First-principles data

Compound & Space group & Method & Remark & Formation energy [eV per atom] \\
\hline
orthorhombic Sc4BiSe3 & #47 & DFT (PBEsol) & - & -1.4 \\
tetragonal Ni3Cd & #139 & r2SCAN meta-GGA & - & 0.2 \\
monoclinic Pb5Ge6C & #6 & MS-B86bl & doubtful: it includes the strain energy of another functional's geometry & 0.3 \\
Cr3Te4 & R-3 & DFT (PBEsol) & - & -0.1 \\
monoclinic Rb2Ge3Te5 & #12 & HSE06 hybrid DFT & - & -0.4 \\
orthorhombic ordered Sn0.2Ge0.8Se & #71 & WC & doubtful: it includes the strain energy of another functional's geometry & -0.3 \\
rhombohedral KInBr3 & #146 & PET-MAD-S 1.6+D3(BJ) (machine-learned potential) & - & -1.5 \\
Ge3SSe2Te3 & P3m1 & rev-vdW-DF2 & - & 0.0 \\
monoclinic CeP5 & #11 & PBEsol+D4 & doubtful: it includes the strain energy of another functional's geometry & -0.6 \\
trigonal AlSe2 & #164 & rev-vdW-DF2 & - & -0.6 \\
monoclinic Ga2B3N5 & #8 & DFT (PBEsol) & - & -0.8 \\
orthorhombic Rb2CdGe & #63 & SevenNet-l3i5 (machine-learned potential) & - & -0.1 \\